DFT results

Compound  Symmetry  Method  Remark  Density of states within about 0.2 eV of the Fermi level [states/eV per atom]
TiCoNiSi6  P3m1  GGA-PBE  -  0.266
Bi4Au  Ccce  revPBE  doubtful  0.378